{"compound": "adsorbed atomic C on Al-terminated Al3Ta(110)", "method": "r2SCAN+rVV10//rev-vdW-DF2", "remark": "the same calculation in rev-vdW-DF2 missed its lab check", "formation energy (against CH4(g) and H2(g)) [eV]": 2.85}